HSEsol gives the (110) facet of tetragonal MnFePtNi3 in No. 99 (3.7 Å thick layer) a magnetization M of 1.79 μ_B/atom.